Calculated properties

[r²SCAN+rVV10] monoclinic TaS2 [C2/m]: 400–700 nm absorption cross section per volume of a sphere in water in the small-particle limit = 25 μm²/μm³, 700–1350 nm absorption cross section per volume of a sphere in water in the small-particle limit = 5.7 μm²/μm³
[r²SCAN+rVV10] monoclinic K2In3Cl8 [C2/m]: 400–700 nm absorption cross section per volume of a sphere in water in the small-particle limit = 1.7 μm²/μm³, 700–1350 nm absorption cross section per volume of a sphere in water in the small-particle limit = 0.69 μm²/μm³
[DFT (r2SCAN)] orthorhombic CuAu6Zn5 [Cmmm]: 400–700 nm absorption cross section per volume of a sphere in water in the small-particle limit = 20 μm²/μm³, 700–1350 nm absorption cross section per volume of a sphere in water in the small-particle limit = 0.86 μm²/μm³
[DFT (r2SCAN)] rhombohedral MnSnS2 [R-3m]: 400–700 nm absorption cross section per volume of a sphere in water in the small-particle limit = 25 μm²/μm³, 700–1350 nm absorption cross section per volume of a sphere in water in the small-particle limit = 8.3 μm²/μm³
[DFT (r2SCAN)] tetragonal BaCuZnSi2 [I-4m2]: 400–700 nm absorption cross section per volume of a sphere in water in the small-particle limit = 13 μm²/μm³, 700–1350 nm absorption cross section per volume of a sphere in water in the small-particle limit = 9.1 μm²/μm³
[DFT (r2SCAN)] orthorhombic Zr2NiSi [Amm2]: 400–700 nm absorption cross section per volume of a sphere in water in the small-particle limit = 18 μm²/μm³, 700–1350 nm absorption cross section per volume of a sphere in water in the small-particle limit = 4.8 μm²/μm³
[DFT (r2SCAN)] monoclinic LiAu2Zn2 [C2/m]: 400–700 nm absorption cross section per volume of a sphere in water in the small-particle limit = 16 μm²/μm³, 700–1350 nm absorption cross section per volume of a sphere in water in the small-particle limit = 2.7 μm²/μm³
[DFT (r2SCAN)] hexagonal Zr5Bi3P [P63/mcm]: 400–700 nm absorption cross section per volume of a sphere in water in the small-particle limit = 15 μm²/μm³, 700–1350 nm absorption cross section per volume of a sphere in water in the small-particle limit = 4.3 μm²/μm³